tetragonal TiRhSr3O7 (I4mm, #107) was studied in r2SCAN meta-GGA, where its volume per atom equals 13.0 Å3/atom. LaGaGe (P3m1, No. 156) was studied in r2SCAN meta-GGA, where its bare Drude plasma energy equals 2.08 eV, its lowest bare plasma energy over all polarisations equals 1.83 eV, its lowest plasmon energy equals 13.16 eV, its solar absorptance α$_s$ (opaque) equals 48 %, its T$_{vis}$ of a 10 nm film equals 24 % and its spectral extent of optical hyperbolicity equals 0.00 eV. Within r²SCAN+rVV10 shifted to the HSE06 gap, Cs$_2$TiBr$_2$F$_4$ (I4/mmm, No. 139) is found to have a refractive index for 589 nm light polarised normal to the c axis of 1.69 and an index of refraction along c at a wavelength of 589 nm of 1.91. LaPdGa$_3$ (Cmcm, No. 63) was studied in r2SCAN meta-GGA, where its shear modulus equals 45.0 GPa, its Young modulus equals 116 GPa, its lateral contraction ratio ν equals 0.29, its calculated density equals 7.65 g/cm³, its bulk modulus (K) equals 93.4 GPa and its A$_U$ equals 0.22. Fe$_{12}$O$_{13}$ (P1, No. 1) was studied in r²SCAN+U, where its magnetic moment equals 0.00 μ_B/atom. Within r2SCAN meta-GGA, Pt6CuSn (P4/mmm) is found to have a minimum platinum–copper bond distance d$_{min}$ of 2.73 Å, a first-neighbor distance r(Pt–Pt) of 2.73 Å and a minimum platinum–tin bond distance d$_{min}$ of 2.79 Å. Within r2SCAN meta-GGA, BaAg$_2$In$_5$ (Immm, No. 71) is found to have a real permittivity ε′ at 633 nm of -18 and a dielectric loss factor ε″ at 633 nm wavelength of 24. Within r2SCAN meta-GGA, Sr$_3$Ag$_3$Al$_8$ (Immm, No. 71) is found to have a volume per atom of 21.7 Å3/atom. HfPdZn$_4$ (P6/mmm, No. 191) was studied in r2SCAN meta-GGA, where its mean Hf Bader volume equals 14.5 Å³, its mean Pd Bader volume equals 18.6 Å³ and its mean Zn Bader volume equals 14.5 Å³. V$_3$CoRh$_2$ (Cmmm, No. 65) was studied in r2SCAN meta-GGA, where its electric field gradient V$_{zz}$ at Co equals 0.66 ×10²¹ V/m², its electric field gradient asymmetry η at the cobalt nucleus equals 0.13, its magnitude of C$_Q$(Co) equals 6.73 MHz and its max. NQR freq. (Co) equals 1.44 MHz. Within r2SCAN meta-GGA, Sr$_3$MgIn (Cmcm, No. 63) is found to have a spectral extent of optical hyperbolicity of 0.00 eV and an average interband ε₂ between 800 and 2500 nm of 35. Fe$_3$Ni$_3$Al$_2$ (Pmmm, No. 47) was studied in r2SCAN meta-GGA, where its real permittivity ε′ at 633 nm equals -1.6 and its dielectric loss factor ε″ at 633 nm wavelength equals 16.